DFT results

The band of the Si-O stretch of OH bonded to Si (mixed with the motion of the slab's own bonds; bend of OH bonded to Si; 6 modes per cell) at the reacting site after the step O-SiMe3* + WF6 → O-WF5* + SiMe3F (earlier: SiMe3(NMe2) binds at O-H and loses NMe2 as HNMe2) on α-cristobalite SiO2(101) with 4.9 single silanols per nm² (1.6 nm² cell) was studied in PBEsol (remark: the product may have lower forms), where its avg. bond length (stretching bonds) equals 1.630 Å.
Zr diffusing by the vacancy mechanism in RuTi in Pm-3m, no. 221 (on the Ti sublattice, in a pair with one Ti vacancy) was studied in RPBE on r²SCAN geometries (remark: not checked against measurements; an upper bound; activation energies built on it missed their lab check), where its migration barrier in all three dimensions equals 2.43 eV and its energy of the highest solute–vacancy exchange transition state above the lowest-energy solute–vacancy pair equals 2.31 eV.
the reaction Ir(EtCp)(CO)2* → Ir(EtCp)(CO)* + CO* on Ir(111) precovered with 5.6 CO per nm² (in-plane cell area 1.61 nm²) was studied in rev-vdW-DF2, where its transition-state Ir–C bond length for the bond being broken equals 2.58 Å, its imaginary frequency of the transition state (magnitude, rigid slab) equals 68 cm-1, its total net Bader charge of the adsorbed species in the TS geometry equals -0.11 e and its zero-point energy contribution to the forward activation barrier equals -0.04 eV.
N on Ge's site next to Si on Ge's site in diamond-cubic Ge in Fd-3m (at the measured lattice, charge 0, spin 1/2, about Cs symmetry, nucleus: Ge with 4 Ge at 2.45 Å, 6.17 Å from the atom with the most spin, mean of 2 alike) was studied in HSE06 (remark: the isotropic part lacks core polarization), where its ⁷³Ge Fermi contact hyperfine interaction equals -7.92 MHz and its ⁷³Ge dipolar hyperfine constant T (A∥ = a_iso + 2T) equals -1.09 MHz.
Within HSE06 on r²SCAN geometries, InGaZnO4 (R3m) with V on 11.1% of the Zn sites (1.4×10²¹ cm⁻³) (crystal with Ga and Zn in separate layers, periodic array of neutral dopants, at the undoped r2SCAN lattice, no spin-orbit coupling) (remark: this method missed its lab check) is found to have an E_F − E_VBM of 4.360 eV, an increase in the optical absorption threshold energy of 1.373 eV, an electron optical mass of 0.451 mₑ and an intraband plasma frequency of 2.04 eV.
Within r²SCAN+rVV10, Be and Si co-doped wurtzite AlN (16.7% and 16.7% of cation sites, respectively) (stress-free, single Al32Be8Si8N48 special quasirandom structure, lowest-barrier path found without constraints for polarization reversal in 48 formula units) (remark: not checked against measurements) is found to have a switching barrier E_b of 79.6 meV per formula unit.
Within LAK with a full core hole on r²SCAN geometries, a hydroxyl's O at interstitial H (charge +1) in amorphous In-Ga oxide (In:Ga = 1:2) (remark: such values missed their lab check; a learned potential made the glass; some sites aren't minima in HSE06; some sites include a lasting rearrangement of the glass) is found to have a ⟨E_onset⟩ of O K-edge XAS over the 10 sites bound to 1 In and 1 Ga (σ = 0.25 Mb, 1 eV smearing, energy scale set by the measured ZnO peak) of 533.64 eV, a ⟨E_onset⟩ of O K-edge XAS over the 4 sites bound to 1 In and 2 Ga (σ = 0.25 Mb, 1 eV smearing, energy scale set by the measured ZnO peak) of 534.03 eV, an O K-edge XAS centroid (528–548 eV, 1 eV broadening, calibrated to the measured ZnO peak, averaged over 32 sites) of 539.56 eV, a lowest O K-edge XAS centroid among 32 sites (528–548 eV window, 1 eV broadening, aligned to the experimental peak of ZnO) of 538.92 eV, an O K-edge absorption centroid (528–548 eV, 1 eV broadening, calibrated to the measured ZnO peak, maximum over 32 sites) of 539.94 eV and a 1-standard-deviation spread in the center of gravity of the O K-edge absorption spectrum over 32 sites of 0.24 eV.
The reaction Hf* + 4 F* + 3 Ga(NMe2)3(g) → Hf vacancy + HfF(NMe2)3(g) + 3 GaF(NMe2)2(g) at a top Hf atom (originally bonded to 6 F) on HfF4(-111) facet (surface area of 1.78 nm² per cell) was studied in r²SCAN+rVV10 (remark: this method missed its lab check on which materials etch), where its net reaction energy per atom removed equals 4.20 eV.